{"compound": "low-density amorphous SiO2", "system": "reaction Si-O + HF → Si-F + H-O of one molecule with one Si-O bond, attack on Si bonded to 4 O, cleaving one typical 1.62 Å bond to O that bridges 2 Si at 125°", "method": "r²SCAN+rVV10", "remark": "not checked against measurements; the glass is a bond-switching model", "ΔE(free molecule + empty glass → pre-reaction complex) [eV]": -0.16}
{"compound": "Si36N22C28H54 model of a-SiCN:H at 39 at% H", "system": "reaction Si-N + HBr → Si-Br + H-N of one molecule with one Si-N bond, single representative site, bond length 1.76 Å, nearest neighbors 1 H, 1 N and 2 C for the attacked Si and 3 Si for the leaving N, Si–N–Si angles of 106° and 117° with the breaking bond", "method": "PBE0-D3(BJ) on r²SCAN+rVV10 geometries", "remark": "not checked against measurements; the glass is a bond-switching model", "ΔE(free molecule + empty glass → pre-reaction complex) [eV]": 0.23}
{"compound": "vitreous Si2N2O", "system": "reaction Si-N + H2O → Si-OH + H-N of one molecule with one Si-N bond, for one representative 1.75 Å Si–N bond, attacked Si coordinated by 4 N, leaving N by 3 Si, at 109° and 121° to the breaking bond", "method": "PBE0-D3(BJ) on r²SCAN+rVV10 geometries", "remark": "not checked against measurements; a learned potential made the glass", "ΔE(free molecule + empty glass → pre-reaction complex) [eV]": -0.29}
{"compound": "amorphous SiO2 (OH/Si = 1/6, modeled as Si36O75H6)", "system": "reaction Si-OH + HCl → Si-Cl + H2O of one molecule with one Si-OH bond, reaction at Si in 4-fold O coordination, cleaving a representative 1.62 Å bond to O that links 1 H and 1 Si at an angle of 122°", "method": "PBE0-D3(BJ) on r²SCAN+rVV10 geometries", "remark": "not checked against measurements; the glass is a bond-switching model", "ΔE(free molecule + empty glass → pre-reaction complex) [eV]": -0.35}
{"compound": "organosilicate glass (SiCOH) with CH2 as a quarter of its bridges (modelled as Si32C16O48H32)", "system": "reaction Si-O + H2O → Si-OH + H-O of one molecule with one Si-O bond, at one 1.63 Å bond picked for a low transition state, with the attacked Si bonded to 4 O, and the leaving O to 2 Si at an angle of 134° to the bond", "method": "rev-vdW-DF2 on r²SCAN+rVV10 geometries", "remark": "not checked against measurements; the glass is a bond-switching model", "ΔE(free molecule + empty glass → pre-reaction complex) [eV]": -0.50}
{"compound": "amorphous SiBCN network in which 8% of the atoms are hydrogen (simulation cell Si28B24N54C8H10)", "system": "reaction Si-N + HF → Si-F + H-N of one molecule with one Si-N bond, one typical site with d(Si–N) = 1.74 Å, CN(attacked Si) = 4 N, CN(leaving N) = 1 B + 2 Si, angles at N = 116° and 121° to this bond", "method": "PBE0-D3(BJ) on r²SCAN+rVV10 geometries", "remark": "not checked against measurements; the glass is a bond-switching model; other bonds change too; this glass's gap and easiest reactions may be those of defects", "ΔE(free molecule + empty glass → pre-reaction complex) [eV]": 0.15}
{"compound": "OSG network (SiCOH) of composition Si22C22O33H66 with as many CH3 groups as silicon atoms", "system": "reaction Si-O + HF → Si-F + H-O of one molecule with one Si-O bond, at a typical Si–O–Si linkage of 148°, breaking bond 1.63 Å, target Si bonded to 3 O and 1 C, leaving O to 2 Si", "method": "r²SCAN on r²SCAN+rVV10 geometries", "remark": "not checked against measurements; the glass is a bond-switching model", "ΔE(free molecule + empty glass → pre-reaction complex) [eV]": -0.29}
{"compound": "OSG (SiCOH) with one methyl group per three Si atoms (modeled as Si30C10O55H30)", "system": "reaction Si-O + HF → Si-F + H-O of one molecule with one Si-O bond, single site chosen for low product energy, bond length: 1.63 Å, attacked Si coordination: 3 O + 1 C, leaving O coordination: 2 Si, bond angle at that O: 151°", "method": "PBE0-D3(BJ) on r²SCAN+rVV10 geometries", "remark": "not checked against measurements; the glass is a bond-switching model", "ΔE(free molecule + empty glass → pre-reaction complex) [eV]": 0.01}
{"compound": "fluorosilicate glass (SiOF) with 7 atomic percent fluorine (model composition Si36F8O68)", "system": "reaction Si-F + H2 → Si-H + HF of one molecule with one Si-F bond, at one bond of length 1.59 Å chosen for a low saddle-point energy, nearest-neighbour distances of the attacked Si 1.59 Å (F) and 1.61, 1.61, 1.61 Å (O), leaving F coordinated to 1 Si", "method": "r²SCAN+rVV10", "remark": "not checked against measurements; the glass is a bond-switching model", "ΔE(free molecule + empty glass → pre-reaction complex) [eV]": -0.11}
{"compound": "p-OSG (SiCOH) with 2 CH3 per 3 Si (cell composition Si27C18O45H54)", "system": "reaction Si-CH3 + H2 → Si-H + CH4 of one molecule with one Si-CH3 bond, attack on Si bonded to 3 O and 1 C, cleaving one typical 1.83 Å bond to C that carries 3 H and 1 Si, at 110°, 110° and 112° to that bond", "method": "r²SCAN on r²SCAN+rVV10 geometries", "remark": "not checked against measurements; the glass is a bond-switching model", "ΔE(free molecule + empty glass → pre-reaction complex) [eV]": -0.02}
{"compound": "amorphous SiOCN with 11% H (modelled as Si40O40N18C10H14)", "system": "reaction Si-O + HF → Si-F + H-O of one molecule with one Si-O bond, at one 1.65 Å bond picked for a low transition state, with the attacked Si bonded to 1 O, 2 N and 1 C, and the leaving O to 2 Si at an angle of 121° to the bond", "method": "PBE0-D3(BJ) on r²SCAN+rVV10 geometries", "remark": "not checked against measurements; the glass is a bond-switching model", "ΔE(free molecule + empty glass → pre-reaction complex) [eV]": -0.57}
{"compound": "amorphous hydrogenated silicon carbide (a-SiC:H) containing 42 at.% hydrogen (Si40C44H60 model)", "system": "reaction Si-H + H2 → Si-H + H2 of one molecule with one Si-H bond, one 1.48 Å bond taken as typical, bond lengths at the attacked Si: 1.48 Å to H and 1.85, 1.87, 1.89 Å to C, outgoing H attached to 1 Si", "method": "rev-vdW-DF2 on r²SCAN+rVV10 geometries", "remark": "not checked against measurements; the glass is a bond-switching model", "ΔE(free molecule + empty glass → pre-reaction complex) [eV]": -0.10}
{"compound": "hydrogenated amorphous silicon, with 10% H (modelled as H12Si108)", "system": "reaction Si-Si + H2 → Si-H + H-Si of one molecule with one Si-Si bond, at one 2.37 Å bond picked for a low transition state, with the attacked Si bonded to 4 Si, and the leaving Si to 4 Si at angles of 84°, 121° and 131° to the bond", "method": "r²SCAN on r²SCAN+rVV10 geometries", "remark": "not checked against measurements; a learned potential made the glass; some cells of the glass have a lower form", "ΔE(free molecule + empty glass → pre-reaction complex) [eV]": 0.31}
{"compound": "P-doped silica glass (PSG, atomic P/Si = 1/8, Si32P4O74 supercell)", "system": "reaction P=O + HF → P(F)-OH of one molecule with one P=O bond, attack on P at one representative 1.45 Å double bond whose O is attached to 1 P, with P–O distances of 1.45, 1.57, 1.57 and 1.58 Å around the attacked atom", "method": "PBE0-D3(BJ) on r²SCAN+rVV10 geometries", "remark": "not checked against measurements; the glass is a bond-switching model", "ΔE(free molecule + empty glass → pre-reaction complex) [eV]": -0.69}
{"compound": "BPSG dielectric containing three boron and two phosphorus atoms per 14 silicon atoms (represented by Si28B6P4O75)", "system": "reaction P=O + NH3 → P(NH2)-OH of one molecule with one P=O bond, attack on P at one representative 1.45 Å double bond whose O is attached to 1 P, with P–O distances of 1.45, 1.56, 1.56 and 1.58 Å around the attacked atom", "method": "r²SCAN+rVV10", "remark": "not checked against measurements; the glass is a bond-switching model; other bonds change too", "ΔE(free molecule + empty glass → pre-reaction complex) [eV]": 0.00}
{"compound": "amorphous Si-O-C network in which 9% of the atoms are C and none are H (model stoichiometry Si42C10O64)", "system": "reaction Si-C + NH3 → Si-NH2 + H-C of one molecule with one Si-C bond, at one 1.94 Å Si–C bond selected for a low transition-state energy, attacked Si coordinated by 3 O and 1 C, leaving C by 4 Si at 106°, 110° and 114° to that bond", "method": "r²SCAN on r²SCAN+rVV10 geometries", "remark": "not checked against measurements; the glass is a bond-switching model", "ΔE(free molecule + empty glass → pre-reaction complex) [eV]": -0.51}
{"compound": "amorphous HfAl2O5", "system": "reaction Al-O + NH3 → Al-NH2 + H-O of one molecule with one Al-O bond, at one 1.83 Å bond picked for a low transition state and for a low product, with the attacked Al bonded to 4 O, and the leaving O to 2 Al and 1 Hf at angles of 109° and 132° to the bond", "method": "rev-vdW-DF2 on r²SCAN+rVV10 geometries", "remark": "not checked against measurements; a learned potential made the glass; other bonds change too; the search is unsure in glasses with a metal", "ΔE(free molecule + empty glass → pre-reaction complex) [eV]": 0.55}
{"compound": "vitreous InGaZnO4", "system": "reaction In-O + H2O → In-OH + H-O of one molecule with one In-O bond, site: one bond selected for low TS energy, length: 2.13 Å, attacked In neighbours: 5 O, leaving O neighbours: 1 Ga + 2 In, angles to the bond at O: 94°, 120°", "method": "rev-vdW-DF2 on r²SCAN+rVV10 geometries", "remark": "not checked against measurements; a learned potential made the glass; other bonds change too; the search is unsure in glasses with a metal", "ΔE(free molecule + empty glass → pre-reaction complex) [eV]": -0.62}